Calculated properties

* hexagonal gallium(III) nitride, defect pair of F replacing N and P replacing N, charge +1, spin 1/2, about C1 symmetry, nucleus: Ga with 3 N at 1.91 to 1.94 Å, 2.96 Å from the atom with the most spin: r²SCAN on HSE06 geometries (remark: this charge is never the stable one) ⁶⁹Ga nuclear quadrupole coupling eQV_zz/h 61.5 MHz, net unpaired spin inside the atomic Voronoi polyhedron 0.149 electrons
* an adlayer of atomic Cl on Al/Cu-terminated θ-CuAl2(101), 1.41 nm² cell: rev-vdW-DF2 surface work function at 5.7 adsorbates/nm² 5.13 eV, Bader net charge per adsorbed species (mean) at 5.7/nm² -0.76 e
* amorphous indium gallium oxide with an atomic In:Ga ratio of 1:2, O atom (bonded to 1 In and 2 Ga; 3.35 Å from the defect) at interstitial H (charge +1; as a hydroxyl; nearest metals Ga at 2.4 Å, In at 2.8 Å, Ga at 2.8 Å, In at 3.0 Å and Ga at 3.1 Å): r²SCAN (remark: such values missed their lab check; a learned potential made the glass) nuclear quadrupole coupling constant C_Q of ¹⁷O 5.12 MHz, quadrupolar asymmetry parameter η$_Q$ 0.41
* cubic cobalt monoaluminide [Pm$\bar{3}$m, cubic], tensile axis ∥ [100], all other σ$_{ij}$ = 0: r²SCAN (remark: run without spin, though a magnetic state lies lower at the highest stress) lateral strain in the [010] direction at 1% elongation -0.3 %, lateral strain in the [010] direction at 2.5% elongation -0.7 %, lateral strain in the [010] direction at 5% elongation -1.4 %, lateral strain in the [010] direction at 7.5% elongation -2.2 %, lateral strain in the [010] direction at 10% elongation -2.9 %, lateral strain in the [010] direction at 12.5% elongation -3.5 %
* bulk InP (F-43m) in which Al substitutes for 6.25% of the In (N_Al = 1.2×10²¹ cm⁻³), periodic dopant array, charge state q = 0, cell fixed to the undoped r2SCAN+rVV10 lattice, no SOC: r²SCAN (remark: not checked against measurements) host-band free-carrier count per dopant 0.00
* C diffusion along the Σ5 (001) twist grain boundary in fcc Ir: r²SCAN (remark: this method missed its lab check) segregation energy from the Ir lattice interior, most stable bulk site as reference (negative = stable segregation) -1.21 eV
* polar orthorhombic (Pca21) Hf0.5Zr0.5O2, (011) film at +3% biaxial strain, one quasi-random Hf16Zr16O64 cell, lowest unconstrained path found for polarization reversal in 32 formula units: DFT-LDA (remark: not checked against measurements; the path passes a structure below both polar states) barrier height for polarization switching 17.9 meV per formula unit
* a Si vacancy near the interface of SiO2 on 4H-SiC(1-100), 5.5 Å into the 4H-SiC from interface 1, at a site bonded to 4 C: HSE (remark: one site in one model; the defect moves or rebonds away from this site; this method missed its lab check) vertical +2-to-+1 level measured from the valence band maximum of 4H-SiC 1.62 eV, E$_{rel}$ (q: +2 → +1, after the vertical transition) 0.36 eV, vertical +1-to-+2 level measured from the valence band maximum of 4H-SiC 0.89 eV, E$_{rel}$ (q: +1 → +2, after the vertical transition) 0.37 eV, 1D configuration coordinate offset ΔQ, charge states +2/+1 0.8 amu^½ Å
* monoclinic hafnium dioxide [P2$_1$/c, monoclinic], defect pair of In replacing Hf and Sc replacing Hf, charge -1, spin 1/2, about C1 symmetry, nucleus: O with 2 Hf at 2.05 to 2.07 Å and 1 Sc at 2.15 Å, 2.4 Å from the atom with the most spin: r²SCAN on HSE06 geometries (remark: a lower, rearranged state exists) ¹⁷O quadrupole coupling constant -3.79 MHz, net unpaired spin inside the atomic Voronoi polyhedron 0.236 electrons
* cubic calcium difluoride [Fm$\bar{3}$m, cubic], Pd interstitial defect: r²SCAN with HSE06 band edges (remark: a lower state may be missing; less sure for a partly filled d or f shell; an unsure finite-size correction; the host's gap may be too narrow) (+/2+) double donor level above the valence band 3.12 eV, (+/2+) double donor level below the conduction band 6.32 eV
* In-Ga-Zn oxide (amorphous, 2:3:1 metal atomic ratio), O atom (neighbours Ga at 1.85 Å (which has 4 O), In at 2.09 Å (5 O), In at 2.17 Å (5 O); 2.74 Å from the defect) at an O vacancy with one H 3.4 Å away (charge -1; as H on metal; the missing O was bonded to 2 In, 1 Ga and 1 Zn; the metals nearest to the vacant site are In at 1.5 Å, In at 1.8 Å, In at 2.6 Å, In at 2.8 Å and Ga at 3.4 Å): HSE06 on r²SCAN geometries (remark: such values missed their lab check; a learned potential made the glass; metals trap two of the electrons, and in HSE06 such forms are almost never as stable as charge +1) nuclear quadrupole coupling constant C_Q of ¹⁷O 6.02 MHz, quadrupolar asymmetry parameter η$_Q$ 0.23
* monoclinic GaAl$_7$N$_8$ [Cm, monoclinic], Ir replacing Al, ordered compound, not a random alloy, Wyckoff site 4b, 4 × N at d$_{avg}$ = 1.89 Å: HSE nearest-neighbour distance d$_{NN}$ of Ir (neighbour: N), charge +2 1.91 Å, displacement of Ir from the lattice site in charge state +2 0.16 Å, nearest-neighbour distance d$_{NN}$ of Ir (neighbour: N), charge +1 1.97 Å, displacement of Ir from the lattice site in charge state +1 0.19 Å, nearest-neighbour distance d$_{NN}$ of Ir (neighbour: N), charge 0 2.04 Å, displacement of Ir from the lattice site in charge state 0 0.13 Å